{"formula": "La3Ga2", "sg": "I4/mmm", "xc": "LDA", "mean density of states in a window of roughly ±0.2 eV centred on E_F [states/eV per atom]": 1.057}